First-principles data

1. CH<sub>3</sub>C(O)CHC(CH<sub>2</sub>)O on Ru(10-15): rev-vdW-DF2 closest C(ads)–Ru(surf) contact 2.16 angstrom, closest O(ads)–Ru(surf) contact 2.02 angstrom, longest C-C bond length in the adsorbate 1.49 angstrom, longest intra-adsorbate C-O bond length 1.33 angstrom